formula  symmetry  method  spin polarisation near the Fermi level [%]  largest spin moment on one atom [μB]
cubic ZrCuF6  Fm-3m  MVS  -100  0.842